Simulation summary

## oxygen-vacancy–sulfur complex near the interface of an amorphous SiO<sub>2</sub> film on amorphous InGaZnO<sub>4</sub>, 3.3 Å deep in a-InGaZnO<sub>4</sub>, measured from interface 1
r²SCAN results
remark: one site in one model; one charge is only metastable; the glass itself may hold the carrier; the passivant doesn't stay bonded at the defect; includes a wider rearrangement of the stack; an unsure charge correction; the same calculation in HSE06 missed its lab check
thermodynamic transition level ε(+6/0) relative to the valence band maximum of amorphous InGaZnO<sub>4</sub>: 1.54 eV

## oxygen vacancy (V_O) close to the interface between amorphous Al<sub>2</sub>O<sub>3</sub> and amorphous InGaZnO<sub>4</sub>, 2.5 Å deep in a-InGaZnO<sub>4</sub>, measured from interface 2
TASK results
remark: one site in one model; one charge is only metastable; the defect moves or rebonds away from this site; a lower state of another sort isn't counted; a nearby site is lower; a lower structure may be missing; the same calculation in HSE06 missed its lab check
thermodynamic transition level ε(+2/+1) relative to the valence band maximum of amorphous InGaZnO<sub>4</sub>: 3.82 eV